First-principles data

Within GGA-PBE, Na4HF3 (space group Pm-3m) is found to have an energy of mixing from NaF and NaH in the Fm-3m structure of 2.648 meV/atom.
Within SCAN, Na₂HF (space group P4/mmm) (remark: doubtful: it includes the strain energy of another functional's geometry) is found to have an energy of mixing from NaF and NaH in the Fm-3m structure of 7.933 meV/atom.